First-principles data

With r2SCAN+rVV10, we obtain for monoclinic Cr2PuRb3Se6 [No. 12] a nearest-neighbour bond length d(Cr–Se) of 2.61 Å, a nearest-neighbour bond length d(Pu–Se) of 2.87 Å and a nearest-neighbour bond length d(Rb–Se) of 3.26 Å.
Calculations on tetragonal Co2PtTi2 [No. 127] with r2SCAN yield a slope of ln(magnetic moment) vs. ln(volume) of 2.17 and a bulk modulus of 188 GPa.
Calculations on orthorhombic Ca3PbTe4 [No. 47] with r2SCAN+rVV10 yield a volume per atom of 32.7 A^3/atom.
With r2SCAN, we obtain for tetragonal CoZn8 [No. 139] an average partial charge on cobalt by Bader partitioning of -0.15 e and an average partial charge on zinc by Bader partitioning of 0.02 e.
With r2SCAN, we obtain for Ca3RhSn3 [C2/m] an average partial charge on calcium by Bader partitioning of 1.37 e, an average partial charge on rhodium by Bader partitioning of -1.26 e and an average partial charge on tin by Bader partitioning of -0.95 e.
Calculations on orthorhombic Ag5SrZn7 [No. 44] with r2SCAN yield a volume per atom of 17.8 A^3/atom.
With r2SCAN, we obtain for Hf2Ti4Ga3N3 [C2/c] a 4p-projected electron count per Ga site in the occupied bands of 2.3, a mean energy of the filled gallium 4p states measured from the Fermi level of -3.18 eV, a 2p-projected electron count per N site in the occupied bands of 4.1 and a mean energy of the filled nitrogen 2p states measured from the Fermi level of -5.69 eV.
With r2SCAN+rVV10, we obtain for tetragonal CaSb2Zn [No. 139] a computed band gap including spin-orbit coupling of 0.00 eV.
Calculations on Rb2MnO4 [Pnma] with r2SCAN+U yield a conduction-band density-of-states effective mass of 2.8 m_0, a CB effective density of states at 300 K of 1.2e+20 cm⁻³, a splitting between the lowest CB and the next like-spin CB of 0.00 eV, a separation between the spin-up and spin-down conduction band minima of 0.90 eV, a hole effective mass mh* of 6.0 m_0 and a valence-band density-of-states effective mass of 4.0 m_0.
Calculations on tetragonal Cu2HfSn4Ti [No. 99] with r2SCAN yield a free-carrier plasma energy without interband screening of 4.01 eV, a smallest eigenvalue of the unscreened plasma frequency tensor of 3.30 eV, a ħω of the lowest plasmon of 14.81 eV, a total solar absorptance of an opaque surface of 42 %, a luminous transmittance of a 10 nm thick film of 18 % and a hyperbolic bandwidth of 0.00 eV.
Calculations on rhombohedral Nd6O12Tc [No. 148] with r2SCAN shifted to the HSE06 gap yield a no(589 nm) of 2.28 and a refractive index nc at 589 nm of 2.23.
Calculations on orthorhombic Ca5GaMg2 [No. 55] with r2SCAN yield a L* value of 86, a CIELAB a* (+ red, − green) of -2, a colour coordinate b* of 7 and a C* value in CIELAB color space of 8.
With r2SCAN, we obtain for tetragonal AmO10Th4 [No. 139] a hyperbolic bandwidth of 0.13 eV and an average interband ε₂ between 800 and 2500 nm of 0.55.
Calculations on ZrW2O8 [P-3m1] with r2SCAN+rVV10 yield a main component Vzz of the EFG tensor at Zr of 3.07 ×10²¹ V/m², a Zr-site field-gradient asymmetry parameter of 0.00, a modulus of the zirconium nuclear quadrupole coupling e²Qq/h of 13.1 MHz, a highest zero-field quadrupole resonance frequency of the Zr nuclei of 3.92 MHz, a main component Vzz of the EFG tensor at W of 7.38 ×10²¹ V/m² and a W-site field-gradient asymmetry parameter of 0.00.
Calculations on Mn5Si3-type Si3Zr5 with r2SCAN yield an electronic density of states at the Fermi level N(EF) of 0.37 per eV per atom.
Calculations on orthorhombic HfO12Sr4Ti3 [No. 65] with r2SCAN yield a 5d-projected electron count per Hf site in the occupied bands of 1.8, a band center ε_5d − E_VBM of occupied Hf states of -3.45 eV, a 3d-projected electron count per Ti site in the occupied bands of 2.0, a band center ε_3d − E_VBM of occupied Ti states of -3.27 eV, a 2p-projected electron count per O site in the occupied bands of 5.1 and a band center ε_2p − E_VBM of occupied O states of -2.21 eV.
With r2SCAN, we obtain for orthorhombic AlTi4 [No. 74] a magnetic moment per atom of 0.00 μB/atom.
With r2SCAN, we obtain for tetragonal Br4CuLi2Na [No. 121] a r2SCAN band gap before spin-orbit correction of 2.73 eV.
With r2SCAN, we obtain for trigonal AlIMgO6 [No. 163] a main component Vzz of the EFG tensor at Mg of -0.155 ×10²¹ V/m², a Mg-site field-gradient asymmetry parameter of 0.00, a modulus of the magnesium nuclear quadrupole coupling e²Qq/h of 0.745 MHz, a highest zero-field quadrupole resonance frequency of the Mg nuclei of 0.223 MHz, a main component Vzz of the EFG tensor at Al of 0.67 ×10²¹ V/m² and an Al-site field-gradient asymmetry parameter of 0.00.
With HSE06, we obtain for monoclinic Ga2O9Y4 [No. 14] a computed smallest valence-to-conduction band separation at the same k-point of 5.33 eV and a computed band gap including spin-orbit coupling of 5.32 eV.
With r2SCAN+rVV10, we obtain for monoclinic BaMnSe2 [No. 14] an average volume of barium atoms by Bader partitioning of 28.4 Å3, an average volume of manganese atoms by Bader partitioning of 15.6 Å3 and an average volume of selenium atoms by Bader partitioning of 39.7 Å3.
Calculations on Hf3NbZn2 [P4/mmm] with r2SCAN yield an average interband ε₂ between 800 and 2500 nm of 26.
With r2SCAN, we obtain for tetragonal KPtSn3 [No. 107] a computed electronic band gap of 0.00 eV.
Calculations on tetragonal Ge2OSr2Y2 [No. 139] with r2SCAN yield a main component Vzz of the EFG tensor at Sr of 0.66 ×10²¹ V/m², a Sr-site field-gradient asymmetry parameter of 0.00, a modulus of the strontium nuclear quadrupole coupling e²Qq/h of 4.87 MHz, a highest zero-field quadrupole resonance frequency of the Sr nuclei of 0.811 MHz, a main component Vzz of the EFG tensor at Y of -5.20 ×10²¹ V/m² and an Y-site field-gradient asymmetry parameter of 0.32.
With r2SCAN, we obtain for orthorhombic F8Mg2SnZn [No. 65] a shear modulus of elasticity of 28.7 GPa, a modulus of elasticity in tension of 78.0 GPa, a Poisson's ratio ν of 0.36, a crystallographic density Dx of 4.13 g/cc, a bulk modulus of 90.8 GPa and a universal anisotropic index of 4.0.
Calculations on monoclinic CH3Cl3Te [No. 14] with r2SCAN + SOC yield a r2SCAN+SOC band gap of 3.24 eV.
With r2SCAN, we obtain for tetragonal ordered YGa0.2Al0.8 [No. 123] an average volume of yttrium atoms by Bader partitioning of 17.6 Å3, an average volume of gallium atoms by Bader partitioning of 28.3 Å3 and an average volume of aluminum atoms by Bader partitioning of 29.0 Å3.
With r2SCAN, we obtain for monoclinic AuPd6Sn [No. 12] an elastic constant C11 of 236 GPa, an elastic constant C12 of 160 GPa, an elastic constant C13 of 128 GPa, an elastic constant C22 of 205 GPa, an elastic constant C23 of 145 GPa and an elastic constant C33 of 247 GPa.
Calculations on cubic AgDyF6Fr2 [No. 225] with r2SCAN (remark: 4f levels left out) yield a computed electronic band gap of 3.70 eV.
Calculations on hexagonal Hf3N4Y [No. 194] with r2SCAN yield an elastic constant C11 of 454 GPa, an elastic constant C12 of 132 GPa, an elastic constant C13 of 141 GPa, an elastic constant C33 of 448 GPa and an elastic constant C44 of 171 GPa.
Calculations on TaMnNi6 [P4/mmm] with r2SCAN yield a slope of ln(magnetic moment) vs. ln(volume) of 1.01 and a bulk modulus of 209 GPa.
With r2SCAN, we obtain for Y2MgAg6 [C2/m] an average volume of yttrium atoms by Bader partitioning of 15.6 Å3, an average volume of magnesium atoms by Bader partitioning of 7.1 Å3 and an average volume of silver atoms by Bader partitioning of 24.2 Å3.